DFT results

## Cu6RhF12 in R-3
r2SCAN+U results
nearest neighbours (Cu–F): 1.96 Å
nearest neighbours (Rh–F): 1.99 Å